First-principles data

compound & symmetry & experiment & functional & remark & magnetic moment per atom [Bohr magnetons per atom] \\
\hline
KGe$_{3}$As$_{3}$ & Pnma & - & r²SCANh & - & 0.00 \\
SrCa$_{4}$(PO$_{4}$)$_{3}$F & P2$_{1}$/m & - & r2SCAN meta-GGA & - & 0.00 \\
Nb3NiSi3 & C2/m & - & r2SCAN meta-GGA & - & 0.00 \\
PrOs$_{2}$ & Fd$\bar{3}$m & PrOs2 (P63/mmc): saturation moment per atom 0.333 μB (0 K) & r2SCAN meta-GGA & 4f moments left out & 0.00 \\
K$_{2}$NaCl$_{3}$ & P$\bar{3}$m1 & - & r2SCAN meta-GGA & - & 0.00 \\
TaRu$_{3}$ & P$\bar{6}$m2 & - & r2SCAN meta-GGA & - & 0.00 \\
KMgP & P4/nmm & - & r2SCAN meta-GGA & - & 0.00 \\
MgZn2-type TiZn$_{2}$ & - & - & DFT (PBEsol) & - & 0.37 \\
NaCl-type ZrS & - & - & r2SCAN meta-GGA & - & 0.00 \\
Zr$_{2}$TiN & Immm & - & r2SCAN meta-GGA & - & 0.00 \\
NaSrAs & P$\bar{6}$2m & - & r2SCAN meta-GGA & - & 0.00 \\
Fe$_{7}$Ni$_{2}$ & P$\bar{3}$m1 & - & r2SCAN meta-GGA & - & 2.37 \\
Li$_{2}$B$_{2}$Se$_{5}$ & C2/c & - & r²SCAN+rVV10 & - & 0.00 \\
Gd2O2Te & I4/mmm & - & r2SCAN meta-GGA & - & 0.00 \\
LaZrTa$_{3}$O$_{11}$ & C2 & - & r2SCAN meta-GGA & - & 0.00 \\
FeNiPt$_{2}$ & P4/mmm & - & r2SCAN meta-GGA & - & 1.29 \\